Simulation summary

MACE-MPA-0 (machine-learned potential) gives Sr2PbGeO6 (space group P4/mmm) a lowest q = 0 optical phonon frequency ν_opt (minus sign if imaginary) of -173.6 cm⁻¹.
Experiment gives unstrained MgS (Fm-3m) a refractive index of 2.268 (at 589 nm, 298 K). Experiment gives unstrained MgS (rock-salt, Fm-3m) an electronic permittivity of 5.11. PBE+D3(BJ) gives rock-salt magnesium sulphide ((111) in-plane biaxial strain of +2.25%) a lowest q = 0 optical phonon frequency ν_opt (minus sign if imaginary) of 231.3 cm⁻¹, a one-third of the trace of the high-frequency dielectric tensor of 5.431, a directionally averaged long-wavelength refractive index of 2.330 and a Δn (n_e − n_o) of -0.013.
MACE-MPA-0 (machine-learned potential) predicts that orthorhombic IrCoAl4 (space group Cmmm) has a lowest q = 0 optical phonon frequency ν_opt (minus sign if imaginary) of 95.15 cm⁻¹.
PBE predicts that trigonal Li2SnF6 (lithium hexafluorostannate) (space group P-31m) (+0.5% [11-20] uniaxial strain) has a lowest q = 0 optical phonon frequency ν_opt (minus sign if imaginary) of 165.0 cm⁻¹, a one-third of the trace of the high-frequency dielectric tensor of 2.245 and a directionally averaged long-wavelength refractive index of 1.498.
PET-MAD-S 1.6 (machine-learned potential) gives orthorhombic ordered HgS0.25Se0.25Te0.5 (space group Pmm2) a lowest q = 0 optical phonon frequency ν_opt (minus sign if imaginary) of -89.75 cm⁻¹.
PET-OMat-S (machine-learned potential) gives cubic ordered Nb0.5Ta0.5Mo (space group Fm-3m) (same cell size and shape as NbWMo2) a lowest q = 0 optical phonon frequency ν_opt (minus sign if imaginary) of 187.9 cm⁻¹.
MACE-MPA-0+D3(BJ) (machine-learned potential) gives Al4Te2SeS (space group P3m1) a lowest q = 0 optical phonon frequency ν_opt (minus sign if imaginary) of 23.07 cm⁻¹.
PET-OMat-S+D3(BJ) (machine-learned potential) predicts that orthorhombic Sr2PdO3 (space group Immm) has a lowest q = 0 optical phonon frequency ν_opt (minus sign if imaginary) of -128.6 cm⁻¹.